1. OH(ads) → H(ads) + O(ads) on Ir(211) with 9.1 O atoms per nm² preadsorbed, slab cell with a surface area of 1.09 nm²: r²SCAN+rVV10//rev-vdW-DF2 (remark: the same calculation in rev-vdW-DF2 missed its lab check on clean surfaces' barriers; the layer rearranges into a higher form than its reference, and a lower one may exist; the layer has a lower arrangement that the search missed; the search may have missed a lower arrangement of the layer) forward activation barrier from the adsorbed reactant 1.41 eV
2. Al6Re [Cmcm], complex formed by an Al vacancy and a N interstitial defect (V_{Al}–N_{i}), vacancy on the 8f Al site, in another hole beside the vacant site: RPBE + defect scattering theory (remark: not checked against measurements; only the initial slope, as a whole at.% may add far less) Δρ0,avg/c in the dilute limit 98.6 μΩ cm per at.%
3. indium phosphide, complex formed by a P antisite on the In site and C incorporated on the P sublattice (PIn–CP), lowest-energy configuration for each charge state: HSE minimum principal component of the elastic dipole tensor, charge state +1, Fermi level at the valence band maximum (positive for expansion) -20.2 eV, median eigenvalue of Pij for q = +1 and EF = Ev (positive = lattice expansion) -17.2 eV, maximum eigenvalue of the elastic dipole tensor Pij for q = +1 and EF = E_VBM (positive = expansive) -17.2 eV
4. a-InGaZnO (In:Ga:Zn = 1:1:2), O atom (bonded to 2 Ga and 1 Zn; 2.59 Å from the defect) at interstitial H (charge -1; as a hydroxyl; nearest metals Zn at 2.5 Å, Ga at 2.5 Å, Zn at 2.6 Å, Ga at 2.7 Å and Zn at 2.8 Å): LAK on r²SCAN geometries (remark: such values missed their lab check; a learned potential made the glass; metals trap two of the electrons, and in HSE06 such forms are almost never as stable as charge +1; includes a lasting rearrangement of the glass) electric quadrupole coupling constant C_Q of the O-17 nucleus 4.80 MHz